At the HSE06 level, a neutral La interstitial in La8As5S3 in R-3m (32-atom cell) shows a density of states within about 0.4 eV of the Fermi energy of 0.325 states/eV per atom.